orthorhombic CdF$_{2}$·H$_{2}$O in Cmc2$_{1}$ by r2SCAN+rVV10 -> electron effective mass m$_{e}$* along the b direction 0.39 m_e, effective mass of electrons along the crystallographic c axis 0.42 m_e, electron effective mass along a 0.48 m_e
monoclinic C$_{7}$H$_{4}$F$_{2}$O$_{2}$ in P2$_{1}$/c by r2SCAN+rVV10 -> electron effective mass m$_{e}$* along the b direction 1.5 m_e, electron effective mass along a 4.7 m_e
monoclinic MnCeK$_{2}$O$_{4}$ in P2/m by r2SCAN+U -> electron effective mass m$_{e}$* along the b direction 9.5 m_e
monoclinic NaPuP$_{2}$O$_{8}$ in C2/m by r2SCAN -> electron effective mass m$_{e}$* along the b direction 16 m_e
monoclinic ZnAgBaF$_{6}$ in C2 by r2SCAN -> electron effective mass along a direction 2° from [101] 14 m_e, electron effective mass m$_{e}$* along the b direction 22 m_e, electron effective mass along a direction 5° from [10$\bar{1}$] 43 m_e
trigonal WTlNaCl$_{6}$ in P$\bar{3}$1c by r2SCAN+U+rVV10 -> electron effective mass in the ab plane 5.9 m_e
monoclinic NpSm$_{2}$K$_{2}$Se$_{6}$ in C2/m by r2SCAN+rVV10 -> electron effective mass m$_{e}$* along the b direction 2.1 m_e, electron effective mass along a 5.4 m_e
rhombohedral PuIn$_{2}$NaBr$_{6}$ in R3 by r2SCAN+rVV10 -> electron effective mass in the ab plane 34 m_e, effective mass of electrons along the crystallographic c axis 21 m_e
SrFe2F6 in C2/m by r2SCAN+U -> electron m* at 13° relative to the a axis 0.58 m_e, electron effective mass m$_{e}$* along the b direction 0.60 m_e, electron effective mass m$_{e}$* at 13° from the (001) normal 0.73 m_e
hexagonal CeCsSe$_{2}$ in P6$_{3}$/mmc by r2SCAN+rVV10 -> electron effective mass in the ab plane 9.5 m_e, effective mass of electrons along the crystallographic c axis 14 m_e
monoclinic C$_{21}$H$_{14}$NOP in P2$_{1}$ by r2SCAN+rVV10 -> electron effective mass m$_{e}$* along the b direction 11 m_e, electron effective mass m$_{e}$* at 6° from the (001) normal 36 m_e
MgMn2(PO4)2F2 in P-1 by r2SCAN+U -> electron effective mass along a direction 5° from [11$\bar{1}$] 2.1 m_e, electron effective mass along a direction 17° from [1$\bar{1}$0] 36 m_e
orthorhombic Sc$_{2}$LiNaF$_{8}$ in Cmmm by r2SCAN -> effective mass of electrons along the crystallographic c axis 2.9 m_e, electron effective mass m$_{e}$* along the b direction 11 m_e, electron effective mass along a 16 m_e
monoclinic YRbP$_{2}$O$_{7}$ in P2$_{1}$/c by r2SCAN -> electron effective mass along a direction 15° from [10$\bar{1}$] 0.52 m_e, electron effective mass m$_{e}$* along the b direction 0.54 m_e, electron effective mass along a direction 8° from [101] 0.59 m_e
monoclinic C$_{10}$H$_{18}$N$_{2}$S$_{2}$ in C2/c by r2SCAN+rVV10 -> electron effective mass m$_{e}$* at 3° from the (001) normal 1.9 m_e, electron m* at 3° relative to the a axis 3.1 m_e, electron effective mass m$_{e}$* along the b direction 3.5 m_e
triclinic C$_{13}$H$_{16}$O$_{4}$ in P$\bar{1}$ by r2SCAN+rVV10 -> effective electron mass at 2° to the c direction 5.6 m_e, electron effective mass at 11° from the normal to the bc plane 34 m_e
monoclinic barium vanadium sulfide in Cc by r2SCAN -> electron effective mass m$_{e}$* along the b direction 2.1 m_e, electron effective mass along a direction 9° from [10$\bar{1}$] 4.5 m_e, electron effective mass along a direction 18° from [101] 5.6 m_e
monoclinic Sn$_{2}$ZrF$_{8}$ in C2/m by r2SCAN+rVV10 -> electron effective mass along a direction 29° from [101] 5.6 m_e, electron effective mass m$_{e}$* along the b direction 6.2 m_e, electron effective mass along a direction 22° from [10$\bar{1}$] 9.8 m_e
monoclinic FeRbS$_{2}$ in C2/c by r2SCAN+rVV10 -> effective electron mass at 3° to the c direction 2.1 m_e, electron effective mass at 3° from the normal to the bc plane 8.9 m_e, electron effective mass m$_{e}$* along the b direction 21 m_e
monoclinic ZnLi$_{4}$Cl$_{6}$ in Cc by r2SCAN -> electron effective mass m$_{e}$* at 18° from the (001) normal 0.45 m_e, electron effective mass m$_{e}$* along the b direction 0.53 m_e, electron m* at 18° relative to the a axis 0.55 m_e
trigonal Cd$_{2}$SrRb$_{3}$Br$_{9}$ in P$\bar{3}$m1 by r2SCAN+rVV10 -> electron effective mass in the ab plane 0.28 m_e, effective mass of electrons along the crystallographic c axis 0.40 m_e
triclinic Zn$_{2}$MnP$_{2}$O$_{8}$ in P$\bar{1}$ by r2SCAN+U -> electron effective mass along a direction 17° from [110] 0.41 m_e, m$_{e}$* at 21° from the (010) plane normal 0.46 m_e, electron effective mass along a direction 16° from [1$\bar{1}$$\bar{1}$] 0.48 m_e
orthorhombic KCa$_{4}$B$_{3}$O$_{9}$ in Ama2 by r2SCAN -> electron effective mass m$_{e}$* along the b direction 0.51 m_e, electron effective mass along a 0.56 m_e, effective mass of electrons along the crystallographic c axis 0.66 m_e
triclinic C$_{32}$H$_{16}$Cl$_{2}$N$_{8}$Sn in P$\bar{1}$ by r2SCAN+rVV10 -> electron effective mass at 19° from the b axis 1.2 m_e, electron effective mass m$_{e}$* at 19° from the (001) normal 2.5 m_e, electron effective mass at 8° from the normal to the bc plane 20 m_e